First-principles data

a-Al2O3 with an OH site density of 7.2 sites/nm², tricarbonyl(cycloheptatriene)molybdenum adsorbed on a full inhibitor layer of ethanol (bound by EtOH + OH* → C2H5O* + H2O; 5.4 per nm²), less one molecule per cell,, 1.11 nm² periodic slab model by transition-state theory on ωB97M-V//r2SCAN+rVV10 (remark: not checked against measurements; one patch of a glass that a learned potential made; the slab has a lower form; with estimated vibrations) -> Arrhenius activation energy of molecular desorption at 250 °C 0.97 eV, log10 of the first-order rate constant for molecular desorption in s⁻¹ at 150 °C 7.7, log10 of the first-order rate constant for molecular desorption in s⁻¹ at 250 °C 9.9, log10 of the first-order rate constant for molecular desorption in s⁻¹ at 350 °C 11.4
the reaction Al(C2H5)2I* → Al(C2H5)2* + I* on Al-terminated γ-TiAl(110) by optB88-vdW//rev-vdW-DF2 (remark: the same calculation in rev-vdW-DF2 missed its lab check; no saddle was found on the path; a reactant or product has no intact minimum; further bonds break past the saddle) -> ΔE_max of the proposed path vs. adsorbed reactant 0.00 eV, highest energy on the proposed pathway, relative to the vapour-phase reactant -1.48 eV
silicon, (Se_Si + Se_Si) complex, charge +2, atom: Se with 3 Si at 2.39 to 2.40 Å, part of the defect by PBEsol ΔSCF on r2SCAN geometries (remark: such values missed their lab check, which had only other elements; one k-point can split like atoms by about 0.3 eV; less sure, as charge may have moved towards the hole) -> Se 3d binding energy minus that of selenium substituting for silicon in charge state 0 0.41 eV
polar orthorhombic (Pca21) Hf0.5Zr0.5O2 with Gd on 12.5% of the cation sites and compensating vacancies on 3.12% of the O sites, (001) film, +2% biaxial strain, one Hf14Zr14Gd4O62 SQS by r2SCAN+rVV10 -> average effective coordination number of Gd 6.7, mean bond distance of Gd to its bonded neighbours 2.337 Å, average effective coordination number of Hf 6.4, mean bond distance of Hf to its bonded neighbours 2.132 Å, average effective coordination number of Zr 6.4, mean bond distance of Zr to its bonded neighbours 2.152 Å
the gas-phase dissociative electron attachment e⁻ + MoF5(NHMe) → MoF4(NHMe) + F⁻ by ωB97M-V//ωB97X-D3(BJ) (remark: not checked against measurements) -> thermochemical reaction threshold ΔE(0 K) -0.23 eV
indium-doped wurtzite GaN (8.33% of cation sites), (0001) monodomain film, in-plane biaxial strain -2%, a single quasi-random Ga44In4N48 configuration by DFT-LDA (remark: not checked against measurements) -> elastic stiffness constant C11 381 GPa, elastic stiffness constant C12 166 GPa, elastic stiffness constant C13 112 GPa, elastic stiffness constant C33 432 GPa, elastic stiffness constant C44 87 GPa
a-SiO2 with an OH site density of 4.1 sites/nm², reaction [C2H3O2]* + Ru(cymene)(chd) → [C2H3O2]Ru(cymene)* + chd (Ru(cymene)(chd) = (1,3-cyclohexadiene)(p-cymene)ruthenium) at a full inhibitor layer of acetic acid (bound by AcOH + OH* → C2H3O2* + H2O; 3.4 per nm²), supercell area 1.45 nm², p_gas = 10 Pa by transition-state theory on HSE06-D3(BJ)//r2SCAN+rVV10 (remark: not checked against measurements; from a constrained structure, not a true saddle; one patch of a glass that a learned potential made; the products lie above the transition state; the slab has a lower form; with estimated vibrations) -> log10 of the site-normalized net reaction rate in s⁻¹ at 150 °C, with competing channels neglected -35.2, log10 of the site-normalized net reaction rate in s⁻¹ at 250 °C, with competing channels neglected -28.5, log10 of the site-normalized net reaction rate in s⁻¹ at 350 °C, with competing channels neglected -24.0
the aqueous cleavage of the Si-O bond of Si(OSiH3)3-OSiH3 (a cluster model of SiO2) by acid hydrolysis with H3O⁺, 3 further explicit waters, etchant at 1 mol/L, associative path by ωB97M-V/SMD//B3LYP-D4 (remark: this method missed its lab check; the change with temperature is unreliable; the vibrations don't confirm a saddle; probably too high, as the hydronium must stay beside the bond) -> overall free-energy barrier ΔG‡ (80 °C, largest climb from the reactants or any earlier minimum) 111.6 kJ mol⁻¹, common logarithm of the transition-state theory (TST) rate per bond per second in 1 molar etchant at 80 °C -3.6, overall free-energy barrier ΔG‡ (160 °C, largest climb from the reactants or any earlier minimum) 129.6 kJ mol⁻¹, common logarithm of the transition-state theory (TST) rate per bond per second in 1 molar etchant at 160 °C -2.7
Pca2₁ Hf0.5Zr0.5O2 with 6.25% Ce on the cation sites, film orientation (111), biaxial strain +1%, one Hf15Zr15Ce2O64 SQS, switching path: uniform, via tetragonal by r2SCAN+rVV10 -> volume per cation site (TS) 34.25 Å^3, calculated E_gap (at the transition state) 2.59 eV
3C-SiC (F-43m), W on Si's site, charge +2 by r2SCAN meta-GGA -> distance of the tungsten atom from its nominal lattice position 0.00 Å
thermal ALD of Mo on Mo(110) from MoOCl4, then NH3, doses: 10 Pa for 2 s then 100 Pa for 10 s, with 5 s purges by a mean-field microkinetic model on rev-vdW-DF2 (worse than guessing on published processes) (remark: this model missed its lab check; saturation is unsure, as dense layers rebuild the surface; no growth of Mo, with solid MoCl2 favoured; that may be false, as this functional puts deposition too far uphill; not yet steady) -> net Mo growth per cycle at 100 °C 0.00 atoms/nm²
β-silicon nitride (P63/m), (P_Si + H_i) complex, charge state 0, Cs symmetry by r2SCAN meta-GGA -> d(H–N) at the defect 1.004 Å, d(H···N) from the defect H to the closest acceptor it faces 2.252 Å, total spin magnetic moment 0 μ_B
non-polar Pbcn phase of Hf0.5Zr0.5O2 with 6.25% of the cations replaced by Ti, unstressed, disorder represented by a single Hf15Zr15Ti2O64 quasirandom cell by r2SCAN+rVV10 (remark: not checked against measurements) -> ΔE relative to the polar Pca2_1 phase 64.0 meV per formula unit
free-standing HfO2 slab (parent phase: tetragonal P42/nmc, orientation: (110), cation layers: 6), Miller indices referred to a 3.6 × 3.6 × 5.2 Å cell, under -1.5% biaxial strain, clean surfaces by r2SCAN on r2SCAN+rVV10 geometries (remark: not checked against measurements) -> relative energy of the identically strained bulk counterpart (unstrained monoclinic P21/c bulk taken as zero) 179.1 meV per cation
initially clean AlN(10-10) with 1.1 nm⁻² of N replaced, each by 3 Cl, reaction N(surface) + 3/2 Cl2(g) → 3 Cl(surface) + 1/2 N2(g), in-plane supercell area: 0.93 nm2 by HSE06//r2SCAN+rVV10 (remark: not checked against measurements) -> avg. reaction energy, zero to current coverage -6.84 eV
hcp Ru (10-11)[1-210] symmetric tilt grain boundary containing Cu, areal solute density 1/0.66 nm⁻² by r2SCAN meta-GGA (remark: not checked against measurements) -> segregation energy to the free surface, referenced to a substitutional solute in bulk Ru, most favourable site on either fracture surface (negative favours segregation) -1.12 eV
InAs:Se (F-43m, N_Se = 2.8×10²⁰ cm⁻³, 1.56% of As sites), periodically arranged neutral impurities, cell dimensions from r2SCAN+rVV10 for the undoped crystal, no spin-orbit interaction by TASK on r2SCAN geometries (remark: not checked against measurements) -> ratio of free-electron concentration to dopant concentration 1
amorphous InGaZnO4 (cooled at 3 K/ps), O atom (bonded to 2 In, 1 Ga and 1 Zn; 2.80 Å from the defect) at interstitial H (charge -1; as H on metal; nearest metals Zn at 1.6 Å, Ga at 2.0 Å, Zn at 2.2 Å, Zn at 2.8 Å and Ga at 2.9 Å) by LAK on r2SCAN geometries (remark: such values missed their lab check; a learned potential made the glass; usually not the lowest form at this charge) -> ¹⁷O C_Q -2.13 MHz
MoP (P-6m2), Co migration by the vacancy mechanism, on Mo's site, paired with a vacancy of Mo, rich limits set by the pure elements or spontaneous vacancies, ignoring other compounds by PBEsol on r2SCAN geometries (remark: the same calculation in r2SCAN missed its lab check; diffusion in real samples may be far faster) -> Mo-rich activation energy for diffusion via equilibrium vacancies 6.21 eV, P-rich activation energy for diffusion via equilibrium vacancies 4.69 eV
dissociation of adsorbed CH2 into adsorbed CH and an adsorbed H atom on Si-terminated IrSi(011) (axes b < a < c) by harmonic transition-state theory on r2SCAN+rVV10//rev-vdW-DF2 (remark: the same calculation in rev-vdW-DF2 missed its lab check on barriers) -> log10 k_fwd (s⁻¹) at 200 °C 0.8, log10 k_fwd (s⁻¹) at 300 °C 3.0, log10 k_fwd (s⁻¹) at 400 °C 4.5, log10(k_rev/s⁻¹) at 300 °C, per site at unit coverages 8.8
amorphous mixed oxide of indium, gallium and zinc in the atomic proportions 4:2:3, Zn atom (bonded to 4 O; 3.48 Å from the defect) at an O vacancy holding two H (charge +2; as one H on metal and a hydroxyl; the missing O was bonded to 3 In and 1 Zn; nearest metals In at 2.0 Å, Zn at 2.1 Å, In at 2.3 Å, In at 2.7 Å and Ga at 3.1 Å) by HSE06 on r2SCAN geometries (remark: such values missed their lab check; a learned potential made the glass) -> QCC C_Q for Zn-67 24.8 MHz
bare Mo(110) versus 4H-SiC(0001), with one H on each top Si atom, initial uptake of MoO2Cl2 after the inhibitor aniline (100 Pa; a layer with a one-molecule gap in each cell wherever it stays), precursor pressure of 10 Pa by transition-state theory on r2SCAN+rVV10 (no better than guessing on published processes) (remark: this method missed its lab check on sticking probabilities; first steps on ideal surfaces, not a film's selectivity; the limits are for a further step that takes 1 s or no time; this approach missed its lab check on selectivity; uptake on Mo(110) may be too high) -> lower limit of log10 of the uptake rate on Mo(110) over that on H-terminated SiC (400 °C) 11.3, lower limit of log10 of the uptake rate on Mo(110) over that on H-terminated SiC (550 °C) 10.1, upper limit of log10 of the uptake rate on Mo(110) over that on H-terminated SiC (400 °C) 12.4, upper limit of log10 of the uptake rate on Mo(110) over that on H-terminated SiC (550 °C) 13.2
HCHO* → HCO* + H* on Ir(111) already carrying 13.6 × 10¹⁴ F adatoms/cm², periodic surface cell of 1.03 square nanometres by r2SCAN+rVV10//rev-vdW-DF2 (remark: the same calculation in rev-vdW-DF2 missed its lab check on clean surfaces' barriers; any barrier to entering the layer is left out) -> TS energy vs. gas-phase reactant -1.49 eV
substitutional W on the Mo site next to S vacancy in freestanding 2H-MoS2 monolayer by HSE06 hybrid DFT (remark: a lower bound, as the guest's own compounds aren't counted; not checked against measurements) -> E_form of the neutral defect, Mo-rich, W reference: bcc bulk 1.62 eV, E_form of the neutral defect, S-rich, W reference: bcc bulk 0.16 eV